When the initial uptake of MoCl5 after the inhibitor aniline (100 Pa; a layer with a one-molecule gap in each cell wherever it stays) on bare Mo(110) versus AlN(0001), with NH$_2$ on three in four of the top Al atoms and NH$_3$ on the rest (P$_{prec}$ = 10 Pa) is calculated with transition-state theory on rev-vdW-DF2//r2SCAN+rVV10 (no better than guessing on published processes) (remark: this method missed its lab check on sticking probabilities; first steps on ideal surfaces, not a film's selectivity; this approach missed its lab check on selectivity; uptake on AlN may be too low; uptake on Mo(110) may be too high), the log10[uptake rate on Mo(110) / uptake rate on AlN] at 250 °C is 4.6, the log10[uptake rate on Mo(110) / uptake rate on AlN] at 400 °C is 4.7 and the log10[uptake rate on Mo(110) / uptake rate on AlN] at 550 °C is 4.7.